DFT results

Mn2AsP2 (P63/mmc) / LDA / density of states within about 0.2 eV of the Fermi energy 0.729 states/eV per atom
Mg7Hf (Fm-3m) / PBE (remark: without LO-TO splitting) / highest optical phonon frequency at Γ 262 cm-1